crystal & symmetry & case & method & result \\
\hline
WRh$_2$ & Cmcm, no. 63 & - & DFT (PBEsol) & net spin moment 0.0 μB per atom \\
MgIn3SnP5 & P21 & - & r2SCAN+rVV10 & E$_{form}$ -0.4 eV per atom \\
BiInS$_2$ & P6$_3$/mcm, no. 193 & gap: HSE06, wavelength: 193, period: 100, width: 30, height: 150 & PBEsol, with independent particles & n$_{film}$(193 nm) 1.65; Im(ñ) of the film at 193 nm 1.94 \\
CuAgAsP3 & P21/c & - & hybrid DFT (HSE06) & theoretical smallest valence-to-conduction band separation at the same k-point 0.98 eV \\
Mo$_2$Ge$_3$Te & Cm, no. 8 & - & hybrid DFT (HSE06) & theoretical band gap 0.0 eV \\
monoclinic Cr$_3$Te$_4$ & - & - & DFT (r2SCAN) & E$_{form}$ -0.5 eV per atom \\
Ti$_3$N$_2$Cl$_2$ & R$\bar{3}$m, no. 166 & - & DFT (r2SCAN) & average volume per atom 14 Å³ per atom \\
CuBeSi$_3$As$_5$ & P1, no. 1 & - & DFT (r2SCAN) & crystal density 4.44 g/cm³; formation energy ΔE$_{cp}$ relative to the most competing phases 10 meV per atom; cohesive energy per atom 3.78 eV per atom \\
SrCaO$_2$ & P4/mmm, no. 123 & - & DFT (r2SCAN) & shear modulus 68 GPa; modulus of elasticity in tension 168 GPa \\
Cu$_3$GaS$_4$ & Amm2, no. 38 & - & DFT (r2SCAN) & theoretical band gap 0.0 eV \\
V$_3$SiB$_4$ & Pmmm, no. 47 & - & DFT (PBEsol) & net spin moment 0.0 μB per atom \\
CaMn$_4$O$_5$ & P$\bar{1}$, no. 2 & - & r2SCAN+U & net spin moment 0.0 μB per atom \\
LiW$_2$O$_6$ & P4$_2$/mnm, no. 136 & - & DFT (r2SCAN) & maximum local moment m$_{max}$ 0.07 Bohr magnetons; saturation magnetisation μ_0M_s 0.03 T; modulus of the electron spin polarization P(E$_F$) 23 % \\
Nb3MoN4 & P-6m2 & spin-orbit: if heavy & phonons alone in r2SCAN, at 300 K & electron-phonon resistivity ρ$_e$-ph at T = 300 K 24.18 uOhm cm; electron mean free path λ at 300 K (r2SCAN, with any SOC correction) 7.6 nm \\
Re2OsAl2 & I4/mmm & - & DFT (r2SCAN) & net spin moment 0.0 μB per atom \\
Sb2O3F3 & R32 & - & DFT (r2SCAN) & bulk elastic modulus 43 GPa \\
Ta$_2$VIr$_3$Ge$_3$ & Imm2, no. 44 & - & DFT (r2SCAN) & average volume per atom 17 Å³ per atom \\
ScAl$_{18}$N$_{17}$ & P3m1, no. 156 & - & DFT (r2SCAN) & lowest plasma energy E$_p$ over electric-field directions 0.00 eV; principal plasma energy ratio ħω_p,mid/ħω_p,max 1; solar absorptivity of a planar surface 72 %; luminous transmittance in daylight (200 nm film) 10 %; −ε$_1$/ε$_2$ at 555 nm 0.00; R at 555 nm 14 % \\
CaAg$_2$O$_4$ & I4$_1$/a, no. 88 & - & DFT (r2SCAN) & average volume per atom 13 Å³ per atom \\
TlYS$_2$ & P6$_3$/mmc, no. 194 & - & DFT (r2SCAN) & average volume per atom 26 Å³ per atom \\
AgCuSiTe3 & Cc & temperature: 600, bands: hse06, carriers: holes, doping: 19 & strained cells' levels (r2SCAN, without spin-orbit coupling) & DP constant for holes 2.7 eV \\
Zn$_2$SnGeN$_4$ & Pc, no. 7 & - & r2SCANh & theoretical smallest valence-to-conduction band separation at the same k-point 2.06 eV; theoretical E$_g$^SOC 2.06 eV; crystal density 6.39 g/cm³; formation energy ΔE$_{cp}$ relative to the most competing phases 4 meV per atom \\
TiNbB$_2$ & Amm2, no. 38 & - & DFT (r2SCAN) & E$_{form}$ -0.9 eV per atom \\
CsCdGaF$_6$ & Pnma, no. 62 & - & hybrid DFT (HSE06) & net spin moment 0.0 μB per atom \\